vdW-DF-cx run on ordered Ge₀.₂₅Si₀.₇₅O₂ (Pmmm, no. 47), +2.4% biaxial (001) strain at constant perpendicular cell length finished: hole mass (harmonic mean over directions) = 1.266 m_e, energy relative to the unstrained cell = 22.23 meV/atom, mean in-plane stress, positive in tension = 16.66 GPa
r2SCAN meta-GGA run on CdZn₃SSe₃ (R3m, no. 160), uniaxially strained by -1% along [1-100] finished: lattice constant c = 9.945 Å, density = 5.159 g/cm³, mean distance to the nearest neighbour = 2.419 Å, shortest distance from Zn to its first shell of neighbours = 2.363 Å, longest distance from Zn to its first shell of neighbours = 2.467 Å, mean transverse strain = 0.327 %
GGA-PBEsol run on La2CdMoO6 (R-3), -1% biaxial strain in the (0001) plane finished: lattice constant a = 5.859 Å, lattice constant c = 13.67 Å, density = 7.138 g/cm³, mean distance to the nearest neighbour = 2.095 Å, shortest distance from La to its first shell of neighbours = 2.330 Å, longest distance from La to its first shell of neighbours = 2.330 Å
GGA-PBEsol run on ilmenite CdSnO₃, uniaxially strained by +1.6% along [0001] finished: lattice constant a = 5.472 Å, lattice constant c = 15.23 Å, density = 7.039 g/cm³, mean distance to the nearest neighbour = 2.097 Å, shortest distance from O to its first shell of neighbours = 2.063 Å, longest distance from O to its first shell of neighbours = 2.234 Å; vs measured: unstrained CdSnO3 (ilmenite, R-3): a = 5.453, c = 14.96 Å (298 K); unstrained CdSnO3 (perovskite type, Pnma): density 7.615 g/cm³ (X-ray cell volume)